DFT results

We ran r2SCAN on Mg4PtCu2 (R-3m, #166) and found that its interband ε2 (3 eV) is 7.0 and its interband ε2 (5 eV) is 4.2.

When CaBiTeO6 (P-31c, #163) is calculated with r2SCAN, the formation energy is -1.60 eV/atom.

When VMo2B2 (P4/mbm, #127) is calculated with r2SCAN, the permittivity at 633 nm (ε1) is 2.2 and the permittivity at 633 nm (ε2) is 28.

When K8CaPo6 (I-42m, #121) is calculated with r2SCAN+rVV10, the nearest neighbours (Po–Po) is 3.19 Å, the nearest neighbours (Ca–Po) is 3.20 Å and the nearest neighbours (K–K) is 3.59 Å.

We ran r2SCAN on IrAgZn2 (P4/mmm, #123) and found that its interband ε2 (0.5 eV) is 14, its interband ε2 (0.75 eV) is 19, its interband ε2 (1 eV) is 12, its interband ε2 (1.25 eV) is 11, its interband ε2 (1.5 eV) is 13 and its interband ε2 (2 eV) is 16.

When NpCl3F (C2/m, #12) is calculated with r2SCAN+rVV10, the mean Bader charge (Np) is 2.44 e, the mean Bader charge (Cl) is -0.60 e and the mean Bader charge (F) is -0.63 e.

When Ba2Pd (I41/amd, #141) is calculated with r2SCAN, the states at the Fermi level per eV per atom of its element (Ba 5d) is 0.61 and the states at the Fermi level per eV per atom of its element (Pd 4d) is 0.027.

We ran r2SCAN+rVV10 shifted to the HSE06 gap on C4H12Cl4S2Zr (Cc, #9) and found that its onset of direct absorption at 1 per μm is 4.36 eV, its theoretical onset above band gap is 0.03 eV, its onset of direct absorption at 10 per μm is 4.58 eV, its direct absorption at 589 nm is 0.00 per μm and its efficiency of an ideal solar cell 0.5 μm thick by direct absorption is 0.0 %.

When NiAu2Te2 (Ibam, #72) is calculated with HSE06, the theoretical band gap is 0.00 eV.

When TaAl2 (Pnma) is calculated with r2SCAN (remark: metallic, and in good metals electrons carry most of the heat), the bulk over shear modulus is 1.56, the longitudinal sound speed is 5.85 km/s, the transverse sound speed is 3.44 km/s, the mean sound speed is 3.82 km/s, the Debye temperature is 451 K and the minimum lattice thermal conductivity is 1.1 W/(m K).

When RbKSbF5 (Cmcm, #63) is calculated with r2SCAN+rVV10, the distance to the next valence band is 0.05 eV.

We ran r2SCAN on LaEuAl3O7 (P21, #4) and found that its distance to the next valence band of its spin is 0.00 eV.

When titanium(III) oxybromide (TiOBr) (Pmmn, #59) is calculated with r2SCAN+U+rVV10, the hole mass (along a) is 1.8 m_e, the hole mass (along b) is 5.7 m_e and the hole mass (along c) is 11 m_e.

When Fr2RbBiF6 (P21/c) is calculated with r2SCAN, the formation energy is -2.81 eV/atom.

When Sc2Rh5SnSi2 (P4/mbm) is calculated with r2SCAN, the electrons per atom (filled shells, Sn 5p) is 2.7, the band centre from the Fermi level (filled shells, Sn 5p) is -3.97 eV, the electrons per atom (filled shells, Si 3p) is 2.7 and the band centre from the Fermi level (filled shells, Si 3p) is -4.85 eV.

We ran r2SCAN on Ca3Mg2Ni7 (R-3m, #166) and found that its mean Bader basin volume (Ca) is 13.3 Å³, its mean Bader basin volume (Mg) is 6.2 Å³ and its mean Bader basin volume (Ni) is 19.4 Å³.

We ran r2SCAN on MgRu6As4 (P-6m2, #187) and found that its interband ε2 (0.5 eV) is 48, its interband ε2 (0.75 eV) is 48, its interband ε2 (1 eV) is 38, its interband ε2 (1.25 eV) is 35, its interband ε2 (1.5 eV) is 29 and its interband ε2 (2 eV) is 21.

We ran r2SCAN on CaMg5Rh2 (Immm, #71) and found that its interband ε2 (3 eV) is 9.0 and its interband ε2 (5 eV) is 2.5.

When SrCa2Po3 (Immm, #71) is calculated with r2SCAN+rVV10, the mean electron effective mass is 0.36 m_e.

When NaYCr2O8 (I-4m2, #119) is calculated with r2SCAN, the shear modulus is 33.9 GPa, the Young's modulus is 90.0 GPa, the Poisson ratio is 0.33, the density is 3.61 g/cm³, the hydrostatic bulk modulus is 84.5 GPa and the universal anisotropy index is 3.3.

When GdAlCO (R-3m, #166) is calculated with r2SCAN, the net magnetic moment is 0.88 μB/atom.

When Ta3Si (Pnma, #62) is calculated with r2SCAN, the plasma frequency is 2.26 eV, the rms Fermi velocity is 3.08 ×10⁵ m/s, the resistivity times mean free path is 32.0 ×10⁻¹⁶ Ω m², the lowest plasma frequency is 1.79 eV, the highest plasma frequency is 2.67 eV and the resistivity times mean free path along best axis is 23.7 ×10⁻¹⁶ Ω m².

We ran r2SCAN on LaZrGa3 (Cmcm, #63) and found that its formation energy is -0.69 eV/atom.

When Nb2Mn4Zn3C3 (C2/c, #15) is calculated with r2SCAN, the states at the Fermi level per eV per atom of its element (Nb 4d) is 0.52, the states at the Fermi level per eV per atom of its element (Mn 3d) is 0.51, the states at the Fermi level per eV per atom of its element (Zn 3d) is 0.011 and the states at the Fermi level per eV per atom of its element (C 2p) is 0.11.